Simulation summary

According to r2SCAN+U, orthorhombic YMnFeO₅ (Pbam) has a calculated VBM–CBM gap of 1.4 eV.
At the HSE06 level, half-Heusler TiCoAs shows a calculated VBM–CBM gap of 1.8 eV.
According to HSE06, Cs2Cr3Hf4Si3O24 (C2) has a calculated VBM–CBM gap of 2.7 eV.
At the HSE06 level, triclinic In₂GaAlSiTe₄ (P1) shows a calculated VBM–CBM gap of 1.9 eV.
According to r2SCAN+rVV10, YScBr4Cl2 (C2/m) has a calculated VBM–CBM gap of 3.1 eV.
According to r2SCAN+rVV10, orthorhombic MgBe₃Te₄ (Pmc2₁) has a calculated VBM–CBM gap of 2.5 eV.
According to HSE06, tetragonal BaNd₂MnSeS₄ (I4/mcm) (remark: 4f levels left out) has a calculated VBM–CBM gap of 1.8 eV.
At the r2SCAN level, tetragonal Dy₂Ni₃P₃O (P4/nmm) (remark: 4f levels left out) shows a calculated VBM–CBM gap of 0.0 eV.
According to HSE06, monoclinic LaTaO₄ (P2₁/c) has a calculated VBM–CBM gap of 5.0 eV.
At the r2SCAN level, TlNi8F24 (Pm-3) shows a calculated VBM–CBM gap of 0.0 eV.
According to HSE06, Be2PoTe (R3m) has a calculated VBM–CBM gap of 2.2 eV.
At the HSE06 level, orthorhombic NbSiO₃N (Ima2) shows a calculated VBM–CBM gap of 3.5 eV.
At the HSE06 level, K2YHf2O2N3 (R-3m) shows a calculated VBM–CBM gap of 3.0 eV.
According to HSE06, hexagonal Ce₂Ta₃Nb₃S₁₂ (P6̄2m) has a calculated VBM–CBM gap of 1.0 eV.
At the HSE06 level, Fe4B6O13 (I-42m) shows a calculated VBM–CBM gap of 3.6 eV.
According to HSE06, rhombohedral Co₃IrGe₃Sb₆Te₃ (R3̄) has a calculated VBM–CBM gap of 0.8 eV.
According to DD-r2SCANH, ScAlO3 (R3m) has a calculated VBM–CBM gap of 7.2 eV.
At the HSE06 level, trigonal W₂MoS₆ (P3m1) shows a calculated VBM–CBM gap of 1.3 eV.
At the HSE06 level, Sr3Ta2O8 (I41/a) shows a calculated VBM–CBM gap of 5.8 eV.
At the r2SCAN level, InGa10N11 (Imm2) shows a calculated VBM–CBM gap of 1.6 eV.
At the r2SCANh level, orthorhombic K₂Hg₂Sb₂Te₅Se (Pmn2₁) shows a calculated VBM–CBM gap of 1.6 eV.
At the DD-r2SCANH with spin-orbit coupling level, Zn3InPSe3 (R3m) shows a calculated VBM–CBM gap of 2.1 eV.
At the HSE06 level, rhombohedral Ti₃Nb₃SbTe₁₃ (R3m) shows a calculated VBM–CBM gap of 0.9 eV.
At the r2SCAN level, rhombohedral Ba₂SrPd₂ (R3̄) shows a calculated VBM–CBM gap of 0.0 eV.